Computed values

1. Cr₂GaC (chromium gallium carbide) (R3m, rhombohedral), (112̄0) facet, d_slab = 8.5 Å: PBEsol work function 4.2 eV
2. Ta-Ir compound TaIr (Pmma, orthorhombic), substitutional Pt impurity at the Ta site (site 2 of 2), 1 out of 12: r2SCAN lattice constant a 13.75 Å, lattice constant b 2.848 Å, lattice constant c 4.818 Å, mean distance from the doped site to its 12 nearest neighbours 2.798 Å, change in volume per atom -0.873 %
3. SnGe₅ (tin germanide) (Pmm2, orthorhombic), substitutional P impurity at the Ge site (site 4 of 7), 1 out of 20: r2SCAN substitution energy 0.6 eV
4. Sc4N2Se3 (C2/m): PBE0-1/3 calculated widest gap near the Fermi level 3.526 eV, calculated gap between filled and empty levels 3.526 eV
5. Pb₂Ti₃O₈ (lead titanium oxide) (C2/m, monoclinic): r²SCAN+rVV10 electron effective mass 1.42 electron masses
6. Sr₃MgN (strontium magnesium nitride) (Pm3̄m, cubic), substitutional O impurity at the N site, 1 out of 8: r2SCAN density of states within about 0.4 eV of the Fermi level 0.738 states/eV per atom
7. Cs₂TeCl₄Br₂ (I4/mmm, tetragonal), (100) facet, d_slab = 11.3 Å: HISS ionization energy 7.0 eV
8. CuSO3 (C2/m), neutral O vacancy (3-fold site), 30-atom cell: LDA net spin moment of the cell 0.000 μB, largest spin moment on one atom 0.000 μB
9. LaRhGa₄Si₂ (lanthanum rhodium gallium silicide) (P4/mmm, tetragonal): r2SCAN density of states within about 0.4 eV of the Fermi level 0.343 states/eV per atom, shear modulus (Hill average) 37.25 GPa, Young's modulus (Hill average) 99.43 GPa, elastic constant C11 142.8 GPa, elastic constant C12 77.58 GPa, elastic constant C13 78.02 GPa
10. Ba-Au-In compound Ba₈AuIn₂ (C2/m, monoclinic), (001) facet, d_slab = 15.1 Å: PBEsol surface energy 0.5 J/m²
11. GaAl₅In₂P₆Sb₂ (Pm, monoclinic): PET-OMAD-S (machine-learned potential) shear modulus (Hill average) 32.20 GPa, Young's modulus (Hill average) 83.44 GPa, highest zone-centre vibration of the computed cell 426.9 cm⁻¹, energy of mixing from InAl3P3Sb and InGa3P3Sb in the R3m structure -11.50 meV/atom, Poisson's ratio (Hill average) 0.296, Vickers hardness (empirical estimate) 4.862 GPa
12. Ag-Al compound Ag₇Al₃ (P1̄, triclinic), (100) facet, d_slab = 7.8 Å: EAM (force field) surface energy 1.1 J/m²
13. MgY₂Te₄ (magnesium yttrium telluride) (C2/m, monoclinic): PBEsol (remark: without LO-TO splitting) highest zone-center phonon 240 cm⁻¹
14. Sr-Cu-Sn compound Sr₃Cu₂Sn₇ (P2/m, monoclinic): PBEsol density of states within about 0.4 eV of the Fermi level 0.411 states/eV per atom
15. InGaAlAs3 (C2), Bi substituting for As (next to 1 Al, 1 Ga and 2 In), 1 in 18: MACE-MPA-0 (machine-learned potential) substitution energy 1.2 eV
16. Y-Ir-Ni compound Y₂IrNi (Amm2, orthorhombic), (010) facet, d_slab = 5.8 Å: HSE12s work function 3.6 eV